According to MACE-MPA-0 (machine-learned potential), SrZn2Sb2 (P-3m1) has a formation enthalpy of -0.5 eV/atom.
According to r2SCAN+rVV10, Nb3WS3Se4Te (Cm) (remark: doubtful: it includes the strain energy of another functional's geometry) has a formation enthalpy of -0.9 eV/atom.